Calculated properties

Formula  Symmetry  System  Method  Remark  Result
Zr4NiGa  I422  (100) facet, 10.0 Å slab  HSE06  doubtful: it includes the strain energy of another functional's geometry  γ_surf 1.93 J m-2
pinchite (Hg5O4Cl2)  -  V_Hg^{0} defect (site 3 of 3), 44-site supercell  PBE0-1/3  doubtful  calculated max. energy gap near E_F 2.105 eV
Sn2TiO4  P42/mbc  As substituting for Ti, 1 in 4  v2-sregTM  doubtful: the k-mesh, or the interpolation on it, may be too coarse  net magnetic moment of the simulation cell (spin only) 0.499 Bohr magnetons; maximum atom-resolved spin moment 0.275 Bohr magnetons
BaCu2Se2  P-3m1  (11-20) facet, 6.3 Å slab  HISS+SOC  -  IP 4.20 eV
stannite-type Cu2HgSnTe4  -  As_Sn defect, 1 out of 4  r2SCAN  -  a-axis length 6.254 Å; lattice parameter c 12.30 Å; mean distance between the dopant and its 4 nearest neighbours 2.748 Å; volumetric strain based on volume per atom -0.736 %
Ti5Ru6Al  Immm  (001) surface, 6.4 Å film  PBEsol  -  density of states within about 0.2 eV of the Fermi energy 0.788 states/eV per atom
Cu4Zn2Sn2TeS5Se2  P1  mid pair  r2SCAN  -  pair binding energy (negative = bound) 0.017 eV
Ga3BNAs3  P1  Ga_As^{0} defect (next to 4 Ga), 32 atoms per supercell, pure elements as reference  PBEsol  -  defect formation enthalpy ΔH_f 1.31 eV